Calculated properties

We ran DFT (r2SCAN) on interstitial Mo in zinc-blende GaAs in F-43m (net spin 2 μB at charge +2 and 1 μB at charge +1) (remark: such values missed their lab check) and found that its relaxation energy (charge +2, from the geometry of charge +1) is 0.14 eV, its Huang Rhys factor (charge +2, from the geometry of charge +1) is 11, its effective phonon energy (charge +2, along the +2/+1 configuration coordinate) is 12 meV, its relaxation energy (charge +1, from the geometry of charge +2) is 0.15 eV, its Huang Rhys factor (charge +1, from the geometry of charge +2) is 10 and its effective phonon energy (charge +1, along the +2/+1 configuration coordinate) is 14 meV.
When a tin dopant on a silicon site adjacent to an aluminum dopant on a silicon site in alpha-quartz SiO2 (net magnetization 1 μB (q = 0), 0 μB (q = -1)) is calculated with hybrid DFT (HSE06) (remark: the pair isn't bound at some charges; such values missed their lab check), the relaxation energy (charge 0, from the geometry of charge -1) is 0.94 eV, the Huang Rhys factor (charge 0, from the geometry of charge -1) is 23, the effective phonon energy (charge 0, along the 0/-1 configuration coordinate) is 29 meV, the relaxation energy (charge -1, from the geometry of charge 0) is 1.28 eV, the Huang Rhys factor (charge -1, from the geometry of charge 0) is 30 and the effective phonon energy (charge -1, along the 0/-1 configuration coordinate) is 35 meV.
We ran DD-r2SCAN on a technetium dopant on an indium site in zinc-blende InP in F-43m, No. 216 (net magnetization 2 μB (q = +2), 1 μB (q = +1)) (remark: such values missed their lab check) and found that its relaxation energy (charge +2, from the geometry of charge +1) is 0.10 eV, its Huang Rhys factor (charge +2, from the geometry of charge +1) is 4.9, its effective phonon energy (charge +2, along the +2/+1 configuration coordinate) is 17 meV, its relaxation energy (charge +1, from the geometry of charge +2) is 0.10 eV, its Huang Rhys factor (charge +1, from the geometry of charge +2) is 4.9 and its effective phonon energy (charge +1, along the +2/+1 configuration coordinate) is 18 meV.
We ran hybrid DFT (HSE06) on a mercury dopant on an aluminum site in α-Al2O3 in R-3c, No. 167 (net magnetization 2 μB (q = +1), 1 μB (q = 0)) (remark: such values missed their lab check) and found that its relaxation energy (charge +1, from the geometry of charge 0) is 0.96 eV, its Huang Rhys factor (charge +1, from the geometry of charge 0) is 20, its effective phonon energy (charge +1, along the +1/0 configuration coordinate) is 34 meV, its relaxation energy (charge 0, from the geometry of charge +1) is 1.05 eV, its Huang Rhys factor (charge 0, from the geometry of charge +1) is 22 and its effective phonon energy (charge 0, along the +1/0 configuration coordinate) is 35 meV.
When a lanthanum dopant on a hafnium site in ordered Hf0.5Zr0.5O2 in Pc, No. 7 (net magnetization 1 μB (q = 0), 0 μB (q = -1)) is calculated with DFT (r2SCAN) (remark: the same atoms are lower as another defect; from an extrapolated curve; such values missed their lab check), the relaxation energy (charge 0, from the geometry of charge -1) is 0.73 eV and the Huang Rhys factor (charge 0, from the geometry of charge -1) is 22.
When a zinc substitutional adjacent to a nitrogen substitutional in diamond cubic Si (net magnetization 1 μB (q = 0), 0 μB (q = -1)) is calculated with HISS (remark: such values missed their lab check), the relaxation energy (charge 0, from the geometry of charge -1) is 0.16 eV, the Huang Rhys factor (charge 0, from the geometry of charge -1) is 7.0, the effective phonon energy (charge 0, along the 0/-1 configuration coordinate) is 23 meV, the relaxation energy (charge -1, from the geometry of charge 0) is 0.21 eV, the Huang Rhys factor (charge -1, from the geometry of charge 0) is 7.4 and the effective phonon energy (charge -1, along the 0/-1 configuration coordinate) is 28 meV.
When a cobalt dopant on a titanium site in rutile TiO2 (total magnetic moment 1 μB for q = 0 and 2 μB for q = -1, metastable configuration at q = -1) is calculated with HISS (remark: the same atoms are lower as another defect; a lower electronic state was found; depends on the cell's size; such values missed their lab check), the relaxation energy (charge 0, from the geometry of charge -1) is 1.11 eV, the Huang Rhys factor (charge 0, from the geometry of charge -1) is 24, the effective phonon energy (charge 0, along the 0/-1 configuration coordinate) is 41 meV, the relaxation energy (charge -1, from the geometry of charge 0) is 1.27 eV, the Huang Rhys factor (charge -1, from the geometry of charge 0) is 26 and the effective phonon energy (charge -1, along the 0/-1 configuration coordinate) is 44 meV.
When a zinc vacancy adjacent to a fluorine dopant on an oxygen site in B4 ZnO (net magnetization 2 μB (q = +1), 1 μB (q = 0)) is calculated with hybrid DFT (HSE06) (remark: such values missed their lab check), the relaxation energy (charge +1, from the geometry of charge 0) is 0.55 eV, the Huang Rhys factor (charge +1, from the geometry of charge 0) is 17, the effective phonon energy (charge +1, along the +1/0 configuration coordinate) is 24 meV, the relaxation energy (charge 0, from the geometry of charge +1) is 0.74 eV, the Huang Rhys factor (charge 0, from the geometry of charge +1) is 21 and the effective phonon energy (charge 0, along the +1/0 configuration coordinate) is 30 meV.
We ran HISS on a scandium vacancy in bixbyite Sc2O3 (Sc sublattice position coordinated by 6 O atoms, mean separation 2.12 Å, total spin magnetization 0 μB (charge state -1), 1 μB (charge state -2), metastable state of the -2 defect) (remark: one charge is never the lowest (negative U); a lower electronic state was found; such values missed their lab check) and found that its relaxation energy (charge -1, from the geometry of charge -2) is 3.46 eV and its relaxation energy (charge -2, from the geometry of charge -1) is 4.43 eV.
When a fluorine interstitial defect adjacent to a lithium dopant on a zinc site in monoclinic ZnGaInO4 in P2/m, No. 10 (cation-ordered structure, total magnetic moment 3 μB for q = +1 and 2 μB for q = 0, metastable configuration at q = 0) is calculated with hybrid DFT (HSE06) (remark: the same atoms are lower as another defect; from an extrapolated curve; such values missed their lab check), the relaxation energy (charge +1, from the geometry of charge 0) is 0.79 eV and the Huang Rhys factor (charge +1, from the geometry of charge 0) is 26.
When an iron dopant on an aluminum site in rhombohedral AlLaO3 in R-3c, No. 167 (net magnetization 3 μB (q = +2), 2 μB (q = +1)) is calculated with HISS (remark: the spin is unsure; such values missed their lab check), the relaxation energy (charge +2, from the geometry of charge +1) is 0.78 eV, the Huang Rhys factor (charge +2, from the geometry of charge +1) is 15, the effective phonon energy (charge +2, along the +2/+1 configuration coordinate) is 41 meV, the relaxation energy (charge +1, from the geometry of charge +2) is 0.82 eV, the Huang Rhys factor (charge +1, from the geometry of charge +2) is 16 and the effective phonon energy (charge +1, along the +2/+1 configuration coordinate) is 43 meV.
When a germanium dopant on a zinc site in zinc-blende ZnSe (net magnetization 1 μB (q = +1), 0 μB (q = 0)) is calculated with DD-r2SCAN (remark: such values missed their lab check), the relaxation energy (charge +1, from the geometry of charge 0) is 0.43 eV, the Huang Rhys factor (charge +1, from the geometry of charge 0) is 21, the effective phonon energy (charge +1, along the +1/0 configuration coordinate) is 19 meV, the relaxation energy (charge 0, from the geometry of charge +1) is 0.47 eV, the Huang Rhys factor (charge 0, from the geometry of charge +1) is 23 and the effective phonon energy (charge 0, along the +1/0 configuration coordinate) is 19 meV.
We ran DFT (r2SCAN) on C on O's site next to a vacancy of O in beta-Ga2O3 in C2/m (on the O site with 4 Ga neighbours at a mean 2.01 Å and the O site with 3 Ga neighbours at a mean 1.87 Å, net spin 0 μB at charge +2 and 1 μB at charge +1, in a metastable form at charge +1) (remark: one charge is never the lowest (negative U); from an extrapolated curve; such values missed their lab check) and found that its relaxation energy (charge +1, from the geometry of charge +2) is 1.76 eV.
We ran DFT (r2SCAN) on a hydrogen interstitial defect adjacent to a carbon vacancy in 4H-SiC (C site with quasi-cubic stacking, spin magnetic moments of 1 μB in the +2 charge state and 0 μB in the +1 charge state, with the +2 state in a metastable atomic configuration) (remark: one charge is never the lowest (negative U); such values missed their lab check) and found that its relaxation energy (charge +2, from the geometry of charge +1) is 0.73 eV, its Huang Rhys factor (charge +2, from the geometry of charge +1) is 17, its effective phonon energy (charge +2, along the +2/+1 configuration coordinate) is 40 meV, its relaxation energy (charge +1, from the geometry of charge +2) is 0.77 eV, its Huang Rhys factor (charge +1, from the geometry of charge +2) is 16 and its effective phonon energy (charge +1, along the +2/+1 configuration coordinate) is 44 meV.
When Fe on Ga's site next to interstitial N in wurtzite GaN in P63mc (net spin 3 μB at charge +1 and 4 μB at charge 0, in a metastable form at charge +1) is calculated with DFT (r2SCAN) (remark: may be a broken-symmetry spin state; such values missed their lab check), the relaxation energy (charge +1, from the geometry of charge 0) is 0.51 eV, the Huang Rhys factor (charge +1, from the geometry of charge 0) is 10, the effective phonon energy (charge +1, along the +1/0 configuration coordinate) is 44 meV, the relaxation energy (charge 0, from the geometry of charge +1) is 0.54 eV, the Huang Rhys factor (charge 0, from the geometry of charge +1) is 10 and the effective phonon energy (charge 0, along the +1/0 configuration coordinate) is 46 meV.
When a fluorine dopant on an oxygen site in zircon-type ZrSiO4 (total magnetic moment 1 μB for q = 0 and 0 μB for q = -1, metastable configuration at q = 0) is calculated with DFT (r2SCAN) (remark: one charge is never the lowest (negative U); such values missed their lab check), the relaxation energy (charge 0, from the geometry of charge -1) is 1.71 eV, the Huang Rhys factor (charge 0, from the geometry of charge -1) is 36, the effective phonon energy (charge 0, along the 0/-1 configuration coordinate) is 43 meV, the relaxation energy (charge -1, from the geometry of charge 0) is 1.51 eV, the Huang Rhys factor (charge -1, from the geometry of charge 0) is 24 and the effective phonon energy (charge -1, along the 0/-1 configuration coordinate) is 57 meV.
We ran hybrid DFT (HSE06) on a niobium dopant on a germanium site in rutile GeO2 in P42/mnm, No. 136 (net magnetization 0 μB (q = +1), 1 μB (q = 0)) (remark: such values missed their lab check) and found that its relaxation energy (charge +1, from the geometry of charge 0) is 0.81 eV, its Huang Rhys factor (charge +1, from the geometry of charge 0) is 11, its effective phonon energy (charge +1, along the +1/0 configuration coordinate) is 64 meV, its relaxation energy (charge 0, from the geometry of charge +1) is 0.81 eV, its Huang Rhys factor (charge 0, from the geometry of charge +1) is 11 and its effective phonon energy (charge 0, along the +1/0 configuration coordinate) is 63 meV.
When a zinc interstitial defect in triclinic ordered GeSe0.75S0.25 in P-1, No. 2 (ordered alloy) is calculated with r2SCAN+rVV10 with HSE06 band edges (remark: a lower state may be missing; unreliable, as a larger cell changes the relaxation energy greatly), the relaxation energy (hole capture at charge +1) is 0.25 eV.
When a germanium dopant on a lanthanum site in hexagonal La2O3 in P-3m1, No. 164 (total magnetic moment 1 μB for q = 0 and 0 μB for q = -1, metastable configuration at q = -1) is calculated with DFT (r2SCAN) (remark: one charge is never the lowest (negative U); such values missed their lab check), the relaxation energy (charge 0, from the geometry of charge -1) is 1.56 eV, the Huang Rhys factor (charge 0, from the geometry of charge -1) is 41, the effective phonon energy (charge 0, along the 0/-1 configuration coordinate) is 35 meV, the relaxation energy (charge -1, from the geometry of charge 0) is 1.58 eV, the Huang Rhys factor (charge -1, from the geometry of charge 0) is 61 and the effective phonon energy (charge -1, along the 0/-1 configuration coordinate) is 23 meV.
We ran DFT (r2SCAN) on an oxygen vacancy adjacent to a magnesium dopant on a hafnium site in monoclinic HfO2 in P21/c, No. 14 (O site, CN = 3 (Hf), d_avg = 2.08 Å, M = 0 μB (q = +2), 1 μB (q = +1)) (remark: one charge is never the lowest (negative U); such values missed their lab check) and found that its relaxation energy (charge +1, from the geometry of charge +2) is 3.79 eV.
We ran DFT (r2SCAN) on an oxygen substitutional adjacent to a beryllium substitutional in diamond (C) (net magnetization 0 μB (q = 0), 1 μB (q = -1)) (remark: such values missed their lab check) and found that its relaxation energy (charge 0, from the geometry of charge -1) is 0.61 eV, its Huang Rhys factor (charge 0, from the geometry of charge -1) is 9.8, its effective phonon energy (charge 0, along the 0/-1 configuration coordinate) is 62 meV, its relaxation energy (charge -1, from the geometry of charge 0) is 1.12 eV, its Huang Rhys factor (charge -1, from the geometry of charge 0) is 14 and its effective phonon energy (charge -1, along the 0/-1 configuration coordinate) is 82 meV.
When a boron antisite on the nitrogen site in cubic BN (net magnetization 2 μB (q = 0), 1 μB (q = -1)) is calculated with HISS (remark: the spin is unsure; such values missed their lab check), the relaxation energy (charge 0, from the geometry of charge -1) is 0.81 eV, the Huang Rhys factor (charge 0, from the geometry of charge -1) is 7.1, the effective phonon energy (charge 0, along the 0/-1 configuration coordinate) is 107 meV, the relaxation energy (charge -1, from the geometry of charge 0) is 0.88 eV, the Huang Rhys factor (charge -1, from the geometry of charge 0) is 7.0 and the effective phonon energy (charge -1, along the 0/-1 configuration coordinate) is 121 meV.
We ran HISS on an arsenic vacancy in zinc-blende AlAs in F-43m, No. 216 (net magnetization 0 μB (q = +1), 1 μB (q = 0)) (remark: one charge is never the lowest (negative U); such values missed their lab check) and found that its relaxation energy (charge +1, from the geometry of charge 0) is 0.67 eV, its Huang Rhys factor (charge +1, from the geometry of charge 0) is 43, its effective phonon energy (charge +1, along the +1/0 configuration coordinate) is 15 meV, its relaxation energy (charge 0, from the geometry of charge +1) is 0.48 eV, its Huang Rhys factor (charge 0, from the geometry of charge +1) is 31 and its effective phonon energy (charge 0, along the +1/0 configuration coordinate) is 15 meV.
When S on N's site in wurtzite AlN in P63mc (net spin 0 μB at charge +1 and 1 μB at charge 0) is calculated with HISS (remark: such values missed their lab check), the relaxation energy (charge +1, from the geometry of charge 0) is 1.53 eV, the Huang Rhys factor (charge +1, from the geometry of charge 0) is 26, the effective phonon energy (charge +1, along the +1/0 configuration coordinate) is 56 meV, the effective phonon energy (charge 0, along the +1/0 configuration coordinate) is 58 meV and the emission width at 0 K (hole capture at charge 0) is 0.74 eV.